Simulation summary

## SiP₂O₇ (silicon pyrophosphate) in No. 14
DFT (PBEsol) results
lattice parameter along the a axis: 4.318 angstrom
cell length b: 7.168 angstrom
cell length c: 6.307 angstrom
ρ: 3.539 g/cm3
average nearest-neighbor distance: 1.548 angstrom
β (conventional cell): 103.8 °
measured: density 3.046 g/cm³ (AIII, monoclinic, single crystal, X-ray density, X-ray diffraction)

## MnRhP4 in P2/m, (110) surface, 9.7 Å film
PBE+rVV10L results
remark: doubtful: it includes the strain energy of another functional's geometry
surface energy γ: 1.62 J/m^2